crystal, space group, method, remark, net moment [μB/atom]
Mg7MnTa16O48, "Fmmm, No. 69", DFT-HSE06, the magnetic order is undecided, 0.07
LaSnBi, Cmcm, DFT-r2SCAN, -, 0.00
BiCd24Be7Se32, "P-43m, No. 215", DFT-PBEsol, -, 0.00
LuInO3, "P6_3cm, No. 185", DFT-HSE06, -, 0.00
Rb2HgSnSe4, "I-42m, No. 121", r2SCAN+rVV10, -, 0.00
InSe, R-3m, r2SCAN+rVV10, -, 0.00
V4Ni2N, Fd-3m, DFT-r2SCAN, -, 0.00
Y(CO3)2, "I-42d, No. 122", DFT-r2SCAN, -, 0.11
Cd5TeSe4, "P3m1, No. 156", r2SCANh, -, 0.00
RaPb7Zr4Ti4O24, "Fmm2, No. 42", r2SCANh, -, 0.00
AgGa24B7N32, "P1, No. 1", r2SCANh, the magnetic order is undecided, 0.03
TiGeTe4, Cmc21, r2SCAN+rVV10, -, 0.00